Calculated properties

Compound & Space group & Functional & Remark & Result \\
\hline
Pm$\bar{3}$m VIr$_{3}$(110)/R$\bar{3}$ TiNb$_{3}$O$_{6}$(10$\bar{1}$1) interface & - & r2SCAN+rVV10 & - & d$_{min}$ (film–substrate) 1.83 Å; interface dipole Δ -0.0668 eV \\
Fm-3m NbN(100) on P-1 Ca2V2O7(100) & - & r2SCAN+rVV10 with HSE06 band edges & this method failed a lab check: a barrier's change between two metals on one substrate & E$_{c}$ − E$_{F}$ at the interface 0.617 eV; E$_{F}$ − E$_{v}$ at the interface 3.89 eV \\
Fddd TiGe$_{2}$(111)/I4/mmm TiAl$_{3}$(001) interface, fit 3 & - & r2SCAN+rVV10 & - & ideal work of separation 2.81 J/m^2; d$_{min}$ (film–substrate) 2.51 Å; ΔΦ (TiGe$_{2}$ relative to TiAl$_{3}$) 0.0887 eV \\
Tc$_{3}$Al/a-ZrO$_{2}$ interface & - & r2SCAN with HSE06 band edges & a learned potential made the glass; doubtful & E$_{F}$ − E$_{v}$ at the interface 3.87 eV \\
WTe$_{2}$/PdSe$_{2}$ van der Waals heterostructure & - & HSE06 with r2SCAN's spin-orbit shift & - & theoretical E$_{g}$(PdSe$_{2}$) 2.25 eV; theoretical E$_{g}$(WTe$_{2}$) 1.14 eV \\
Ir(111) in contact with ZrO2-terminated BaZrO$_{3}$(001) & - & r2SCAN+rVV10 with HSE06 band edges & - & E$_{c}$ − E$_{F}$ at the interface 2.29 eV \\
CoMn/a-Al$_{2}$O$_{3}$ interface & - & r2SCAN meta-GGA & a learned potential made the glass & metal work function after separation from the dielectric 4.14 eV; work of separation W$_{sep}$ without relaxation 1.86 J/m^2 \\
TaNbAl6 & P4/mmm & r2SCAN meta-GGA & - & ΔH$_{f}$ -0.4 eV/atom \\
MoSi$_{2}$N$_{4}$/PbFI van der Waals heterostructure & - & HSE06 with r2SCAN's spin-orbit shift & - & theoretical E$_{g}$(PbFI) 2.77 eV; theoretical E$_{g}$(MoSi$_{2}$N$_{4}$) 2.40 eV \\
Pm$\bar{3}$m CsBr(110)/R$\bar{3}$m Tl$_{2}$O(0001) interface & - & r2SCAN+rVV10 with HSE06 band edges & - & barrier height for holes going from CsBr to Tl$_{2}$O -1.57 eV; barrier height for electrons going from Tl$_{2}$O to CsBr 3.03 eV \\
P6$_{3}$/mmc VP(10$\bar{1}$0)/Pm$\bar{3}$m K$_{3}$AuO(110) interface & - & r2SCAN+rVV10 & - & d$_{min}$ (film–substrate) 3.14 Å; interface dipole Δ 3.04 eV \\
Fddd InOF(011)/R$\bar{3}$m BaSiF$_{6}$(10$\bar{1}$0) interface & - & r2SCAN+rVV10 & - & ideal work of separation 0.650 J/m^2; d$_{min}$ (film–substrate) 2.19 Å; interface dipole Δ -0.222 eV \\
F$\bar{4}$3m TiPtSn(100)/P4/nmm BiOF(001) interface & - & r2SCAN+rVV10 & - & ideal work of separation 0.904 J/m^2; d$_{min}$ (film–substrate) 1.99 Å; interface dipole Δ 0.514 eV \\
P42/mnm ZnF2(100) on I-42d CuBSe2(101) & - & r2SCAN+rVV10 with HSE06 band edges & - & barrier height for holes going from ZnF$_{2}$ to CuBSe$_{2}$ -4.16 eV; barrier height for electrons going from CuBSe$_{2}$ to ZnF$_{2}$ -0.351 eV \\
Ru(0001) in contact with Ca-terminated CaSnO$_{3}$(010) & - & r2SCAN+rVV10 & - & interfacial separation 2.37 Å \\
Zn(0001) in contact with WC-terminated W$_{2}$C(110) & - & r2SCAN+rVV10 & - & ideal work of separation 2.66 J/m^2; effective work of adhesion min(W$_{sep}$, 2γ_metal) 1.15 J/m^2; Young's contact angle 0 degrees; interfacial separation 1.68 Å \\